Calculated properties

With transition-state theory on r²SCAN+rVV10, we obtain for the reaction O-Ta(NMe2)4* + H2O → O-Ta(NMe2)3(OH)* + HNMe2 (co-reactant's ligand exchange; following O-H* + Ta(NMe2)5 → O-Ta(NMe2)4* + HNMe2; the grafted Ta is bonded to one O of the surface) on hydroxylated α-Al$_2$O$_3$(0001), with 15.3 bridging OH per nm² (in-plane supercell area of 1.37 nm²) (remark: this method missed its lab check on barriers; a higher saddle may lie on the way) a log10(k/s⁻¹) from the adsorbed state at 300 °C of 6.7 and a log10(k/s⁻¹) from the adsorbed state at 400 °C of 7.4.
With transition-state theory on r²SCAN+rVV10, we obtain for the reaction N-H* + Sn(NMe2)4 → N-Sn(NMe2)3* + HNMe2 (first ligand exchange) on Si(100)-2×1 slab with one NH$_2$ on every dimer atom on one side of the row and one H on every dimer atom on the other (in-plane supercell area of 1.18 nm²) (remark: this method missed its lab check on barriers) a log10(k/s⁻¹) from the adsorbed state at 100 °C of 7.0, a log10(k/s⁻¹) from the adsorbed state at 200 °C of 8.2, a log10(k/s⁻¹) from the adsorbed state at 300 °C of 8.9 and a log10(k/s⁻¹) from the adsorbed state at 400 °C of 9.5.
Calculations on the etch step (*N)2(*NH)SiF + HF(g) + HF(g) → (*N)(*NH)SiF2 + *NH + HF(g) (HF breaking the Si-N back bond (to *N), with a second HF as the proton's relay) on β-Si$_3$N$_4$(0001) slab capped with 6.0 OH/nm² and 6.0 NH/nm² (simulation cell of 1.50 nm²) with transition-state theory on HSE06-D3(BJ)//r²SCAN+rVV10 with a CCSD(T) cluster correction (remark: r2SCAN+rVV10 missed its lab check on barriers; the surface is metastable, as it has a lower form) yield a log10(k/s⁻¹) for barrier crossing from the adsorbed state at 25 °C of -11.7, a log10(k/s⁻¹) for barrier crossing from the adsorbed state at 250 °C of -1.7 and a log10(k/s⁻¹) for barrier crossing from the adsorbed state at 600 °C of 3.6.
With transition-state theory on r²SCAN+rVV10, we obtain for the etch step (*O)3SiF + HF(g) + HF(g) → (*O)2SiF2 + *OH + HF(g) (HF breaking the Si-O back bond, with a second HF as the proton's relay) on OH-terminated a-SiO$_2$, 4.1 OH/nm² (1.45 nm² cell, Si site starting with one 1.59 Å bond to F and 1.60, 1.62 and 1.63 Å bonds to O) (remark: this method missed its lab check on barriers; a higher saddle may lie on the way; one patch of a glass that a learned potential made; one site of one small amorphous model; the reference surface relaxed to a lower form; the surface is metastable, as it has a lower form) a log10(k/s⁻¹) from the adsorbed state at 25 °C of -4.3, a log10(k/s⁻¹) from the adsorbed state at 250 °C of 2.6 and a log10(k/s⁻¹) from the adsorbed state at 600 °C of 6.2.
With transition-state theory on HSE06-D3(BJ)//r²SCAN+rVV10, we obtain for the reaction Ge-H* + TiCl4 → Ge-TiCl3* + HCl (ligand exchange on a hydrogen-ended surface) on Ge(111), with one H on each top Ge atom (1.25 nm² cell) (remark: not checked against measurements) a log10(k/s⁻¹) from the adsorbed state at 300 °C of -0.8 and a log10(k/s⁻¹) from the adsorbed state at 400 °C of 1.2.
With transition-state theory on HSE06-D3(BJ)//r²SCAN+rVV10 with a ωB97M-V cluster correction, we obtain for the etch step (*Si)Ge(OH)3 + H2O(g) + H2O(g) → *SiH + Ge(OH)4(g) + H2O(g) (H2O breaking the last Ge-Si back bond, with a second H2O as the proton's relay; once the site has reacted with 2 H2O) on Si0.5Ge0.5(100)-(2×1), with one H on each dimer atom (at the Ge that starts bonded to O at 1.78, O at 1.79, O at 1.80 and Si at 2.39 Å, whose 2.39 Å bond breaks, 1.22 nm² cell) (remark: r2SCAN+rVV10 missed its lab check on barriers; a lower path may exist; one random arrangement of the alloy) a log10(k/s⁻¹) for barrier crossing from the adsorbed state at 25 °C of -22.6, a log10(k/s⁻¹) for barrier crossing from the adsorbed state at 250 °C of -7.7 and a log10(k/s⁻¹) for barrier crossing from the adsorbed state at 600 °C of 0.2.
Calculations on the reaction O-H* + GeF4 → O-GeF3* + HF (first ligand exchange) on hydroxylated monoclinic HfO2(-111), with 2.3 terminal OH and 2.3 bridging OH per nm² (1.31 nm² cell) with transition-state theory on rev-vdW-DF2//r²SCAN+rVV10 (remark: r2SCAN+rVV10 missed its lab check on barriers; other bonds change too; the products lie above the transition state) yield a log10(k/s⁻¹) from the adsorbed state at 100 °C of -0.9, a log10(k/s⁻¹) from the adsorbed state at 200 °C of 1.8, a log10(k/s⁻¹) from the adsorbed state at 300 °C of 3.6 and a log10(k/s⁻¹) from the adsorbed state at 400 °C of 4.8.
Calculations on the reaction Ga(C2H5)3(g) → Ga(C2H5)2* + C2H5* (dissociative adsorption; Ga(C2H5)2 goes to the N atom and C2H5 to the Al atom) at two bonded surface atoms (bare Al and bare N) on clean AlN(11$\bar{2}$0) surface (in-plane supercell area of 1.07 nm²) with transition-state theory on rev-vdW-DF2//r²SCAN+rVV10 (remark: r2SCAN+rVV10 missed its lab check on barriers; a lower path may exist) yield a log10(k/s⁻¹) from the adsorbed state at 1100 °C of 11.3, a log10(k/s⁻¹) from the adsorbed state at 1350 °C of 11.5 and a log10(k/s⁻¹) from the adsorbed state at 1600 °C of 11.7.
Calculations on the reaction B(C2H5)3(g) → B(C2H5)2* + C2H5* (dissociative adsorption; B(C2H5)2 goes to the N rest atom and C2H5 to the Ga adatom) at an adatom and the nearest rest atom (bare Ga and bare N) on GaN(000$\bar{1}$)-(2×2)-Ga_ad, clean surface (A = 1.05 nm² per surface cell) with transition-state theory on rev-vdW-DF2//r²SCAN+rVV10 (remark: r2SCAN+rVV10 missed its lab check on barriers) yield a log10(k/s⁻¹) from the adsorbed state at 700 °C of 10.9, a log10(k/s⁻¹) from the adsorbed state at 900 °C of 11.3 and a log10(k/s⁻¹) from the adsorbed state at 1100 °C of 11.6.